Computed values

Y3NiPd2 (P4/mmm)
functional: r²SCAN
mean Bader charge on yttrium atoms: 1.60 e
mean Bader charge on nickel atoms: -1.56 e
mean Bader charge on palladium atoms: -1.61 e